cleavage of the Si–Br bond in Si(SiH3)3–Br (a cluster model of halogen-etched silicon) by H3PO4 in aqueous solution, 3 additional explicit water molecules, 1 M etchant, associative mechanism by PBE0-D3(BJ)/SMD//B3LYP-D4 (remark: this method missed its lab check; the change with temperature is unreliable; rough, as its top isn't a saddle) => log10 of the Eyring rate constant per bond (s⁻¹) at 80 °C and 1 M etchant 3.3, log10 of the Eyring rate constant per bond (s⁻¹) at 160 °C and 1 M etchant 3.3
the aqueous reaction H3PO4 + H6N2O2Si2 (SMILES O[Si]1(O)N[SiH2]N1) → Si(OH)2(NHSiH2NH2)(OP(O)(OH)2), undissociated molecules at 1 mol/L in pure water, no explicit solvent by r2SCAN-D4/SMD//B3LYP-D4 (remark: checked against only a few measurements) => Gibbs free energy change for the reaction at 25 °C -129.1 kJ/mol
monoclinic As2Se3, substitutional oxygen on the selenium site (O_Se), occupying the 4e lattice site, which has 2 arsenic nearest neighbours at 2.41 Å on average, grown to best favour this defect, with oxygen and selenium chemical potentials of -2.17 eV and -0.23 eV measured from their elemental values by r2SCAN+rVV10 with HSE06 band edges (remark: not converged with the cell's size; a lower state may be missing; not checked against measurements) => formation energy at the VBM for charge state -2 4.35 eV
amorphous InGaZnO4 of low density (4.75 g/cm³), O atom (bonded to 1 In, 1 Ga and 1 Zn; to 1 In and 2 Ga without the defect; 1.46 Å from the defect) at interstitial H (charge +1; as a hydroxyl; nearest metals Ga at 2.2 Å, Zn at 2.3 Å, Zn at 2.4 Å, In at 3.1 Å and Ga at 3.1 Å) by DFT-r2SCAN (remark: not checked against measurements; a learned potential made the glass; includes a lasting rearrangement of the glass; without the cell's charged background, about 0.2 eV higher per unit of positive charge; with the core hole its sign may differ) => initial-state oxygen 1s core-electron binding energy minus its mean value in the film without defects 0.17 eV, initial-state chemical shift of the O 1s XPS binding energy from the same atom's defect-free value -0.12 eV
fluorinated m-HfO2(-111), F areal density 18.3 × 10¹⁴ cm⁻², top Hf atom (originally bonded to already come out onto the surface, 6.3 Å from its site, and has 6 F) carrying 1 TMEDA (TMEDA = tetramethylethylenediamine), with surface reconstruction, 1.31 nm² surface cell by r2SCAN+rVV10 (remark: the surface has many rebuilt forms, and lower ones may exist; the surface is metastable, as it has a lower form) => Bader atomic charge of Hf 2.79 e, total ligand charge by Bader partitioning 0.29 e, Hf atom outward displacement -0.27 Å, shortest bond length between the Hf atom and the surface 2.13 Å, remaining surface coordination of the Hf atom, ligands excluded 3
CoSi2(111) (bare, Si-Co-Si termination), Br atom (bonded to Si and Co of the surface) of adsorbed atomic Br, adsorbed at a surface density of 0.91 × 10¹⁴ per cm² by r2SCAN on r2SCAN+rVV10 geometries => Bader effective charge of bromine in the ground state -0.53 e, Bader charge of Br with the core hole (hole charge included) -0.02 e, change in adsorbate Bader electron population from the ground state to the core-hole state (overestimates electron transfer) 0.49
dissociative electron capture by gaseous CrI3 to give CrI2 + I⁻ by B2GP-PLYP-D3(BJ)//ωB97X-D3(BJ) (remark: not checked against measurements; spin-contaminated) => thermochemical threshold at 0 K -1.13 eV
pristine Ru(0001), band of the skeletal bend at CH bonded to two C and Ru (mixed with the skeletal bend at C bonded to two C and N; 2 modes per cell) at the reacting site after the step aniline → NHPh* + H* (aniline dissociates at a bond to H), slab model with a cell area of 1.0 nm² by rev-vdW-DF2 (remark: not checked against measurements; the product may have lower forms) => surface-normal component of the infrared intensity per cell 0.3 km/mol
bare Co(0001) surface, surface Co atom (bonded to H and 9 Co; level with the adsorbate-free surface's top heavy atom; one of 2 alike) beside the adsorbed product of the step EtSH → SEt* + H* (EtSH dissociates at a bond to H), adsorbed at a surface density of 1.19 × 10¹⁴ per cm² by r2SCAN ΔSCF on r2SCAN+rVV10 geometries (remark: its lab check passed, but had no case like this; the product may have lower forms; about the mean of a spin-split line) => Co 2p3/2 core-level shift with respect to the substrate line -0.06 eV, Co 2p3/2 CLS in the initial-state approximation, relative to the substrate peak -0.09 eV, final-state component of the Co 2p3/2 CLS (referenced to the substrate line) 0.03 eV
an extra O atom in amorphous Mo2C, in one cell, at the most stable site, with nearby atoms Mo 2.03, Mo 2.05, Mo 2.09, Mo 2.10 Å away, without zero-point energy by RPBE on rescaled r2SCAN geometries (remark: not checked against measurements; a learned potential made the glass) => solution energy per atom at the most stable site relative to triplet O2 gas -2.05 eV
gaseous MnF2⁺, quintet, cation of: manganese difluoride by ωB97X-D3(BJ) => Hirshfeld charge on Mn 1.19 e, Hirshfeld partial charge on each fluorine atom -0.09 e, Hirshfeld spin density on Mn 3.79, Hirshfeld spin on each F 0.10
a-InZnO (In:Zn = 1:5), O atom (bonded to 1 In and 3 Zn; 3.32 Å from the defect) at an O vacancy (charge 0; the missing O was bonded to 4 Zn; nearest metals Zn at 1.5 Å, Zn at 1.8 Å, Zn at 2.0 Å, Zn at 2.4 Å and Zn at 3.2 Å) by HSE06 on r2SCAN geometries (remark: such values missed their lab check; a learned potential made the glass) => ¹⁷O quadrupolar coupling constant C_Q -2.26 MHz
gaseous PtO(OH)2, name: dihydroxooxoplatinum by ωB97M-V//ωB97X-D3(BJ) => ground state multiplicity M 1
amorphous Si3N4 with 4.3 NH2 and 4.3 NH per nm², reaction [C2H3O2]* + Hf(NMe2)4 → NMe2* + [C2H3O2]Hf(NMe2)3 (Hf(NMe2)4 = tetrakis(dimethylamido)hafnium) at a full inhibitor layer of acetic acid (bound by AcOH + NH2* → C2H3O2* + NH3; 4.3 per nm²), 1.16 nm² cell, gas at 10 Pa by transition-state theory on HSE06-D3(BJ)//r2SCAN+rVV10 (remark: not checked against measurements; an unconfirmed saddle; its edge-sharing tetrahedra may be unusually reactive; one patch of a glass that a learned potential made; the slab has a lower form; with estimated vibrations) => log10 of the site-normalised net rate (s⁻¹) at 150 °C, parallel reactions not considered -20.1, log10 of the site-normalised net rate (s⁻¹) at 250 °C, parallel reactions not considered -17.5, log10 of the site-normalised net rate (s⁻¹) at 350 °C, parallel reactions not considered -15.6
low quartz (SiO2), substitutional sulfur on the oxygen site (S_O), spin magnetic moments of 0 and 1 μB in charge states +2 and +1, respectively by DFT-HSE06 (remark: it has rearranged away from the named sites; the same atoms are lower as another defect; one vibration describes it poorly; from an extrapolated curve; such barriers missed their lab check, and real ones can be far lower) => Eb (Marcus), electron capture, q = +2 2.26 eV, hole capture barrier from Marcus theory (initial charge state +1) 0.65 eV
tetragonal (P42/nmc) ZrO2 with Gd on 12.5% of the cation sites and compensating vacancies on 3.12% of the O sites, clamped to the polar phase's (111) plane at -2% biaxial strain, in its own lowest orientation, one quasi-random Zr28Gd4O62 cell by DFT-r2SCAN (remark: not checked against measurements; the tetragonal cell is distorted, and is tetragonal only on average) => ⟨ε∞⟩ 4.94
3-layer stack of H-MoTe2 in AbA BcB AbA stacking, atomic planes listed from the bottom, A/B/C for anions and a/b/c for cations by HSE06 on r2SCAN+rVV10 geometries (remark: not checked against measurements) => fraction of the CBM state localized on layer 2 from the bottom 42 %, fraction of the CBM state localized on layer 3 from the bottom 29 %
Al3O3N (amorphous), reaction Al-O + H2O → Al-OH + H-O of one molecule with one Al-O bond, one typical site, r(Al–O) = 1.79 Å, CN of attacked Al = 2 O + 2 N, CN of leaving O = 3 Al, θ(Al–O–Al) = 89°, 131° from the reacting bond by rev-vdW-DF2 on r2SCAN+rVV10 geometries (remark: barely checked against measurements; a learned potential made the glass; probably about 0.2 eV too low, to judge by coupled cluster on molecules; the search is unsure in glasses with a metal; the attacked bond doesn't fully break) => ETS (vs. free gas + empty glass) 1.91 eV
boron at a Σ3 (112)[1-10] symmetrical tilt grain boundary in face-centered cubic iridium, interstitial segregant, 5.52 atoms/nm² of boundary by r2SCAN + Landauer transport (remark: this method missed its lab check on pure metals' clean boundaries; may not be converged) => change in specific resistance relative to the clean grain boundary -0.050 fΩ m², RA 0.525 fΩ m², 1 − T̄ (T̄ = mean electron transmission probability) 51.2 %, Landauer conductance per unit area 0.9750 ×10¹⁵ S/m²
the reaction AlHF2* → AlF2* + H* on Al/Rh-terminated RhAl(110) by RPBE//rev-vdW-DF2 (remark: this method puts whole depositions too far uphill) => reaction energy for separately adsorbed reactants and products 0.00 eV
gas-phase dissociative electron attachment e⁻ + SiMe3(SMe) → SiMe3⁻ + SMe by ωB97M-V//ωB97X-D3(BJ) (remark: not checked against measurements) => thermochemical threshold at 0 K 3.00 eV
otherwise chlorine-covered, 2×1-reconstructed (001) surface of silicon, reaction Al(CH3)3(g) → Al(CH3)2* + CH3* (dissociative adsorption) at the two atoms of one dimer (bare Si and bare Si), computational cell spanning 2.36 nm^2 by r2SCAN+rVV10 => change in the cell's outward dipole (with the products adsorbed, from the surface before the step) 0.33 e Å
W(110) with adsorbed WF5 by RPBE//rev-vdW-DF2 (remark: the same calculation in rev-vdW-DF2 missed its lab check) => ΔE_ads (negative for stable adsorption) -2.46 eV, energy of formation from W(s), HF(g) and H2(g) -3.29 eV
gaseous MoSF3⁻, triplet, anion of: trifluorosulfidomolybdenum by ωB97X-D3(BJ) => interatomic distance d(Mo-S) 2.150 Å, shortest distance from the central molybdenum atom to a ligand fluorine atom 1.916 Å, max. central atom-ligand distance d(Mo-F) 1.932 Å, minimum bond angle θ(F–Mo–F) 95 °, largest angle subtended at Mo by two F atoms 117 °, smallest fluorine–molybdenum–sulfur angle 114 °
alpha-Ga2O3, substitutional aluminum on the gallium site (Al_Ga), neutral charge state by DFT-r2SCAN => Al off-centering distance d_off 0.06 Å
HfO2 with the monoclinic P21/c structure and 6.25% cationic substitution by Si, epitaxially strained to the (111) plane of the polar phase at 0% biaxial strain, in its own lowest-energy orientation, single Hf30Si2O64 SQS by r2SCAN+rVV10 (remark: the monoclinic phase is strongly distorted) => effective CN of Si 4.8, mean bond distance of Si to its bonded neighbours 1.745 Å, effective CN of Hf 6.1, mean bond distance of Hf to its bonded neighbours 2.108 Å, effective CN of O 2.9, mean bond distance of O to its bonded neighbours 2.067 Å
amorphous SiOCN (hydrogen content 11 at.%, cell composition Si40O40N18C10H14), reaction Si-N + H2O → Si-OH + H-N of one molecule with one Si-N bond, mean from a sample of 3 typical bonds by r2SCAN on r2SCAN+rVV10 geometries (remark: the same calculation in r2SCAN+rVV10 missed its lab check on reaction energies; the glass is a bond-switching model; at some sites the attacked bond doesn't fully break; at some sites it includes a lasting rearrangement of the glass) => ΔE_rxn (vs. free molecule + empty glass, negative = favourable) 0.93 eV
WSi2 (space group I4/mmm), Ag on Si's site by optB86b-vdW on r2SCAN geometries (remark: not checked against measurements; may not be converged with the cell's size) => E_sol(Ag), μ_Ag = E_bulk(Ag), μ_Si = E_bulk(Si) 2.52 eV
lone Ir adatom on a suspended 1H-MoS2 sheet, one layer thick, strained 6% in biaxial tension, with two nearest S vacancies on opposite surfaces, adsorption site, 79-atom periodic sheet by HSE06+rVV10 on r2SCAN+rVV10 geometries => HOMO energy relative to the vacuum level on the atom's side -6.13 eV, absolute LUMO level on the vacuum scale, atom side -5.42 eV
HfCl4 adsorbed on chlorinated α-Al2O3(0001), with 5.1 terminal Cl and 5.1 bridging OH per nm², 0.73 intact molecules per nm² by r2SCAN+rVV10 (remark: not checked against measurements) => binding energy to the surface (negative if bound) -0.35 eV
wurtzite GaN (space group P63mc), O on N's site next to a vacancy of Ga, charge -1, spin 1/2, about C1 symmetry, nucleus: Ga with 4 N at 1.92 to 1.95 Å, 1.93 Å from the atom with the most spin by DFT-HSE06 (remark: the isotropic part lacks core polarization) => ⁶⁹Ga isotropic hyperfine coupling -96.8 MHz, Ga-69 dipolar hyperfine constant A_dip (A∥ = A_iso + 2A_dip) 3.45 MHz
one Al atom on suspended single-layer 1T-HfS2 with a closest-spaced pair of V_S, one per face, adsorption site, 46-atom periodic sheet by HSE06+rVV10 on r2SCAN+rVV10 geometries (remark: the spin state depends on the k-mesh) => HOMO energy relative to the vacuum level on the atom's side -5.00 eV, absolute LUMO level on the vacuum scale, atom side -4.68 eV